DFT results

| compound | case | method | remark | standard deviation of per-atom In 1s binding-energy shifts in the initial-state approximation [eV] | minimum initial-state ΔBE(In 1s) referenced to the average BE [eV] | maximum initial-state In 1s binding-energy shift relative to the mean over these atoms [eV] |
|---|---|---|---|---|---|---|
| amorphous In-Ga-Zn oxide (In:Ga:Zn = 10:1:1) | 60 In atoms, defect-free, quenched sample 5 | DFT-r2SCAN | not checked against measurements; a learned potential made the glass | 0.29 | -0.58 | 0.70 |